DFT results

Q: What does HSE06-D3(BJ)//r2SCAN+rVV10 give for the etch step *OH + *OH → *O + H2O(g) (H2O forming from OH and a neighbouring OH; once the site has reacted with 2 HBr) on bare hexagonal La2O3(0001) (1.20 nm² cell) (remark: not checked against measurements; the initial surface may have a lower form; the product is barely a minimum)?
A: The reverse barrier (from the adsorbed products) is 0.01 eV.